{"compound": "gaseous SnHI", "system": "name: hydridoiodotin", "method": "G0W0@ωB97X-D3(BJ)//ωB97X-D3(BJ)", "remark": "not checked against measurements", "binding energy of occupied level 2 (counted from the highest, with levels of like energy grouped) [eV]": 9.9, "binding energy of occupied level 3 (counted from the highest, with levels of like energy grouped) [eV]": 11.1, "binding energy of occupied level 4 (counted from the highest, with levels of like energy grouped) [eV]": 15.5, "binding energy of occupied level 5 (counted from the highest, with levels of like energy grouped) [eV]": 20.9}